Computed values

Formula & Method & Hirshfeld atomic charge of titanium in product 1 [e] & Ge-F bond length in the second product (bond formed by the reaction) [Å] & Mayer bond order (MBO) of the newly formed Ge–F bond in the second product & q(Ge) (Hirshfeld, second product) [e] \\
\hline
abstraction reaction TiF₄ + GeH₃ → TiF₃ + GeH₃F in the gas phase & ωB97X-D3(BJ) & 0.78 & 1.75 & 0.92 & 0.41 \\